ordered GaP0.125As0.75Sb0.125 (Pm) | DFT (r2SCAN) | calculated largest energy gap near the Fermi level: 0.518 eV | calculated E_gap (HOMO-LUMO): 0.518 eV
KInP2S7 (C2), Si substituting for P, 1 in 6 | DFT (PBEsol) | calculated largest energy gap near the Fermi level: 1.885 eV | calculated E_gap (HOMO-LUMO): 0.000 eV
Br12 Ni1 Sc7 (R-3), neutral Sc vacancy defect (Vac(Sc)) (next to 6 Br), 40-site supercell | hybrid DFT (HSE06) | calculated largest energy gap near the Fermi level: 0.581 eV | calculated E_gap (HOMO-LUMO): 0.000 eV | net spin magnetic moment per cell: 1 μ_B | highest spin magnetic moment among all atomic sites: 0.079 μ_B
MgMoN2 (P63/mmc) | r2SCAN-L | calculated largest energy gap near the Fermi level: 0.822 eV | calculated E_gap (HOMO-LUMO): 0.822 eV